First-principles data

Crystal & Symmetry & Functional & Result \\
\hline
monoclinic AgNaAsCl6 & C2, No. 5 & r2SCAN & lowest optical phonon frequency at Γ (imaginary shown as negative) 45.87 cm^-1 \\
orthorhombic PtRb2O2 & Immm, No. 71 & EV93 & hole conductivity effective mass (directional harmonic mean) 1.654 m_0 \\